Simulation summary

SnGaPdSc₃ in I4/mmm | WC (remark: doubtful: it includes the strain energy of another functional's geometry) | E_form -0.71 eV per atom
SrAlVO5 in C2/c, neutral V vacancy, 32-atom cell | r²SCAN+D3(BJ) | total magnetic moment per cell 1 Bohr magnetons | max. atomic spin moment m_s 0.432 Bohr magnetons
GaAlNP in Pmc21, (110) surface, 12.1 Å film | HISS | theoretical energy gap 2.46 eV
Au₆SrBa₃ in Amm2 | r2SCAN meta-GGA | average distance between Sr and its 7 nearest neighbours 3.446 Å